orthorhombic TaIrGe (Pnma, #62) by r2SCAN -> E_form -0.5 eV per atom
monoclinic ordered GaSe0.75S0.25 (Cm, #8), 2D sheet, layer count 1 by PET-OMat-S+D3(BJ) (machine-learned potential) -> E_form -0.5 eV per atom
tetragonal IrSn4 (P4/nbm, #125) by r2SCAN -> E_form -0.1 eV per atom
rhombohedral PtPd3Bi8 (R-3, #148) by PBEsol -> E_form -0.2 eV per atom
Al6AsN5 (P31m) by SG4 -> E_form -1.1 eV per atom
MoSiGe (P3212) by MACE-MPA-0 (machine-learned potential) -> E_form -0.3 eV per atom
tetragonal Zr2Ta2Rh (I4/mmm, #139) by PBEsol -> E_form -0.3 eV per atom
monoclinic PtCo2Ru2Al5 (C2/m, #12) by BEEF-vdW -> E_form -0.5 eV per atom
tetragonal Cu2CdO4 (I41/a, #88) by r2SCAN -> E_form -0.9 eV per atom
triclinic SnGe2SiTe5S3 (P1, #1) by PBEsol -> E_form -0.1 eV per atom
monoclinic NaTaOCl4 (C2/m, #12) by r2SCAN+D3(BJ) -> E_form -2.1 eV per atom
Sb2SeTe2 (P2/m) by HSE06+D3(BJ) -> E_form -0.2 eV per atom